Simulation summary

Q: What does revTPSS give for HfWC2 [P63/mmc] (substrate: AlN(0001))?
A: The misfit strain for the best simple lattice match to AlN(0001) is 0.1 %, the lattice mismatch strain on AlN(0001) (best symmetry-preserving match) is 0.1 %, the ε_misfit for the best simple lattice match to AlN(0001) without symmetry breaking is 0.1 % and the minimum matching area on AlN(0001) within 2% lattice mismatch is 8 Å².

Task: estimate the DFT-r2SCAN result for Lu2HfTi3Ga3N3 [Cm] (substrate: AlN(0001)).
Answer: misfit strain for the best simple lattice match to AlN(0001) 1.8 % and minimum matching area on AlN(0001) within 2% lattice mismatch 25 Å²